Computed values

SnNbS<sub>2</sub> (P6<sub>3</sub>/mmc), v<sub>Sn</sub> (q = 0), 32-atom cell, from the pure elements; PBEsol (remark: doubtful: it includes the strain energy of another functional's geometry); formation energy 1.1 eV
Ir<sub>3</sub>Hf, (111) slab, about 9 Å thick, with Zr for the outermost Hf; PBEsol; density of states within about 0.2 eV of the Fermi energy 1.104 states/eV per atom
Bi<sub>3</sub>TeSe<sub>2</sub> (P3m1); rev-vdW-DF2; formation energy per atom -0.3 eV per atom
H<sub>8</sub>AsPF<sub>2</sub> (Cm); LDA (remark: doubtful); hole effective mass (harmonic mean over directions) 4.275 m_0